Calculated properties

Calculations on scheelite SrWO4 (-3.6% biaxial strain in the (110) plane) with r2SCAN yield an energy relative to the unstrained cell of 16.55 meV/atom and a mean in-plane stress, positive in tension of -4.437 GPa. With PET-OMat-S (machine-learned potential), we obtain for SiCoGe in Pnma (-2% uniaxial strain along [010]) an energy relative to the unstrained cell of 1.916 meV/atom and a uniaxial stress, positive in tension of -2.013 GPa. With SevenNet-0 (machine-learned potential), we obtain for Mn3B4 in Immm (+2% biaxial strain in the (010) plane) an energy relative to the unstrained cell of 6.369 meV/atom and a mean in-plane stress, positive in tension of 6.191 GPa. With PET-MAD-S 1.6 (machine-learned potential), we obtain for BaSrGa6AlIn in Imm2 (+1% biaxial strain in the (010) plane) an energy relative to the unstrained cell of 1.405 meV/atom and a mean in-plane stress, positive in tension of 0.971 GPa.